Computed values

- wurtzite-phase AlN in which 4.17% vacancies on the cation sublattice are compensated by 4.17% vacancies on the nitrogen sublattice, variable-cell relaxation to zero stress, Al46N46 supercell: r²SCAN piezoelectrically stiffened longitudinal sound velocity along the c axis 10.36 km s⁻¹
- wurtzite AlN with Be on 16.7% of the cation sites and Sn on 16.7% of the cation sites, stress-free, one quasi-random Al32Be8Sn8N48 cell: LDA piezoelectrically stiffened longitudinal sound velocity along the c axis 9.28 km s⁻¹
- wurtzite GaN co-doped with Sr (25% of cation sites) and Ge (25% of cation sites), relaxed lattice parameters and positions (zero stress), one Ga24Sr12Ge12N48 SQS, no configurational averaging: LDA (remark: not checked against measurements; the gap is narrow, which makes responses unsure) piezoelectrically stiffened longitudinal sound velocity along the c axis 6.42 km s⁻¹
- B-doped wurtzite AlN with B on 12.5% of cation sites, relaxed lattice parameters and positions (zero stress), one Al42B6N48 SQS, no configurational averaging: GGA-PBEsol piezoelectrically stiffened longitudinal sound velocity along the c axis 11.03 km s⁻¹
- wurtzite GaN with Be on 12.5% of the cation sites and Ti on 12.5% of the cation sites, stress-free, one quasi-random Ga36Be6Ti6N48 cell: GGA-PBEsol (remark: not checked against measurements) piezoelectrically stiffened longitudinal sound velocity along the c axis 7.65 km s⁻¹
- wurtzite GaN co-doped with Zn (12.5% of cation sites) and Zr (12.5% of cation sites), relaxed lattice parameters and positions (zero stress), one Ga36Zn6Zr6N48 SQS, no configurational averaging: LDA (remark: not checked against measurements) piezoelectrically stiffened longitudinal sound velocity along the c axis 7.06 km s⁻¹
- In-doped wurtzite AlN with In on 16.7% of cation sites, (0001) film, -1% epitaxial strain, one Al40In8N48 SQS supercell: r²SCAN (remark: not checked against measurements) piezoelectrically stiffened longitudinal sound velocity along the c axis 9.76 km s⁻¹
- Y-doped wurtzite AlN with Y on 4.17% of cation sites, relaxed lattice parameters and positions (zero stress), one Al46Y2N48 SQS, no configurational averaging: HSE06 piezoelectrically stiffened longitudinal sound velocity along the c axis 10.60 km s⁻¹
- wurtzite GaN with Sr on 25% of the cation sites and Hf on 25% of the cation sites, stress-free, one quasi-random Ga24Sr12Hf12N48 cell: r2SCAN+rVV10 (remark: not checked against measurements) piezoelectrically stiffened longitudinal sound velocity along the c axis 4.86 km s⁻¹
- wurtzite AlN with Nd on 4.17% of the cation sites, stress-free, one quasi-random Al46Nd2N48 cell: r²SCAN piezoelectrically stiffened longitudinal sound velocity along the c axis 10.41 km s⁻¹
- Yb-doped wurtzite AlN with Yb on 8.33% of cation sites, relaxed lattice parameters and positions (zero stress), one Al44Yb4N48 SQS, no configurational averaging: HSE06 piezoelectrically stiffened longitudinal sound velocity along the c axis 9.40 km s⁻¹
- Sc-doped wurtzite GaN with Sc on 16.7% of cation sites, (0001) film, +3% epitaxial strain, one Ga40Sc8N48 SQS supercell: LDA (remark: not checked against measurements) piezoelectrically stiffened longitudinal sound velocity along the c axis 7.12 km s⁻¹
- wurtzite Ga0.75Sc0.25N with Al on 8.33% of the cation sites, stress-free, one quasi-random Ga32Sc12Al4N48 cell: HSE06 (remark: not checked against measurements) piezoelectrically stiffened longitudinal sound velocity along the c axis 7.55 km s⁻¹
- wurtzite AlN doped with In (8.33% of all cation sites), with the dopants restricted to alternating c-planes, variable-cell relaxation to zero stress, Al44In4N48 supercell: r2SCAN+rVV10 piezoelectrically stiffened longitudinal sound velocity along the c axis 10.34 km s⁻¹
- wurtzite GaN with Er on 50% of the cation sites, stress-free, one quasi-random Ga24Er24N48 cell: GGA-PBEsol (remark: not checked against measurements) piezoelectrically stiffened longitudinal sound velocity along the c axis 5.02 km s⁻¹
- Er-doped wurtzite GaN with Er on 33.3% of cation sites, relaxed lattice parameters and positions (zero stress), one Ga32Er16N48 SQS, no configurational averaging: GGA-PBEsol (remark: not checked against measurements) piezoelectrically stiffened longitudinal sound velocity along the c axis 5.61 km s⁻¹
- Y-doped wurtzite AlN with Y on 25% of cation sites, relaxed lattice parameters and positions (zero stress), one Al36Y12N48 SQS, no configurational averaging: HSE06 piezoelectrically stiffened longitudinal sound velocity along the c axis 8.65 km s⁻¹
- wurtzite GaN co-doped with Ca (8.33% of cation sites) and Ta (4.17% of cation sites), relaxed lattice parameters and positions (zero stress), one Ga42Ca4Ta2N48 SQS, no configurational averaging: GGA-PBEsol (remark: not checked against measurements) piezoelectrically stiffened longitudinal sound velocity along the c axis 7.13 km s⁻¹
- wurtzite AlN co-doped with Be (12.5% of cation sites) and Sn (12.5% of cation sites), relaxed lattice parameters and positions (zero stress), one Al36Be6Sn6N48 SQS, no configurational averaging: r2SCAN+rVV10 piezoelectrically stiffened longitudinal sound velocity along the c axis 9.69 km s⁻¹
- wurtzite GaN with Ca on 16.7% of the cation sites and Hf on 16.7% of the cation sites, (0001) film at -2% biaxial strain, one quasi-random Ga32Ca8Hf8N48 cell: GGA-PBEsol (remark: not checked against measurements) piezoelectrically stiffened longitudinal sound velocity along the c axis 6.33 km s⁻¹
- wurtzite GaN with Ca on 25% of the cation sites and Zr on 25% of the cation sites, stress-free, one quasi-random Ga24Ca12Zr12N48 cell: r²SCAN (remark: not checked against measurements) piezoelectrically stiffened longitudinal sound velocity along the c axis 6.09 km s⁻¹
- wurtzite ZnO doped with Li on 8.33% of cation sites and charge-compensated by vacancies on 4.17% of the O sites, relaxed lattice parameters and positions (zero stress), one Zn44Li4O46 SQS, no configurational averaging: HSE06 (remark: not checked against measurements) piezoelectrically stiffened longitudinal sound velocity along the c axis 6.24 km s⁻¹
- wurtzite AlN co-doped with Be (16.7% of cation sites) and Ti (16.7% of cation sites), relaxed lattice parameters and positions (zero stress), one Al32Be8Ti8N48 SQS, no configurational averaging: r²SCAN piezoelectrically stiffened longitudinal sound velocity along the c axis 9.58 km s⁻¹
- wurtzite AlN with C on 2.08% of the anion sites and O on 2.08% of the anion sites, stress-free, Al48CN46O cell: GGA-PBEsol piezoelectrically stiffened longitudinal sound velocity along the c axis 10.42 km s⁻¹
- wurtzite Al0.67Sc0.33N co-doped with Ca (4.17% of cation sites) and Ti (4.17% of cation sites), relaxed lattice parameters and positions (zero stress), one Al28Sc16Ti2Ca2N48 SQS, no configurational averaging: HSE06 piezoelectrically stiffened longitudinal sound velocity along the c axis 8.52 km s⁻¹
- wurtzite Al0.67Sc0.33N with La on 8.33% of the cation sites, (0001) film at -1% biaxial strain, one quasi-random Al28Sc16La4N48 cell: LDA (remark: not checked against measurements) piezoelectrically stiffened longitudinal sound velocity along the c axis 8.12 km s⁻¹
- Y-doped wurtzite GaN with Y on 8.33% of cation sites, relaxed lattice parameters and positions (zero stress), one Ga44Y4N48 SQS, no configurational averaging: LDA (remark: not checked against measurements) piezoelectrically stiffened longitudinal sound velocity along the c axis 7.52 km s⁻¹
- Gd-doped wurtzite AlN with Gd on 41.7% of cation sites, relaxed lattice parameters and positions (zero stress), one Al28Gd20N48 SQS, no configurational averaging: r2SCAN+rVV10 piezoelectrically stiffened longitudinal sound velocity along the c axis 6.36 km s⁻¹
- wurtzite GaN co-doped with Ca (4.17% of cation sites) and Zr (4.17% of cation sites), relaxed lattice parameters and positions (zero stress), one Ga44Ca2Zr2N48 SQS, no configurational averaging: r2SCAN+rVV10 (remark: not checked against measurements) piezoelectrically stiffened longitudinal sound velocity along the c axis 7.69 km s⁻¹
- wurtzite GaN co-doped with Ca (12.5% of cation sites) and Si (12.5% of cation sites), relaxed lattice parameters and positions (zero stress), one Ga36Ca6Si6N48 SQS, no configurational averaging: HSE06 (remark: not checked against measurements) piezoelectrically stiffened longitudinal sound velocity along the c axis 7.87 km s⁻¹
- Fe-doped wurtzite AlN with Fe on 4.17% of cation sites, relaxed lattice parameters and positions (zero stress), one Al46Fe2N48 SQS, no configurational averaging: r2SCAN+rVV10 piezoelectrically stiffened longitudinal sound velocity along the c axis 10.96 km s⁻¹
- wurtzite AlN co-doped with Be (16.7% of cation sites) and Zr (16.7% of cation sites), relaxed lattice parameters and positions (zero stress), one Al32Be8Zr8N48 SQS, no configurational averaging: HSE06 piezoelectrically stiffened longitudinal sound velocity along the c axis 9.08 km s⁻¹